gas-phase reaction InH → In + H by PBE0-D3(BJ) => In-H distance to the leaving ligand in the reactant 1.851 Å, total Wiberg-Mayer bond order to the leaving ligand 0.94, relaxed force constant of the bond that breaks 124 N/m, Bader charge on the leaving ligand in the reactant -0.50 e, electronic dissociation energy to unrelaxed fragments 255 kJ/mol
gas-phase reaction InH2(OEt) → InH(OEt) + H by PBE0-D3(BJ) => In-H distance to the leaving ligand in the reactant 1.715 Å, total Wiberg-Mayer bond order to the leaving ligand 0.91, relaxed force constant of the bond that breaks 193 N/m, Bader charge on the leaving ligand in the reactant -0.34 e, electronic dissociation energy to unrelaxed fragments 295 kJ/mol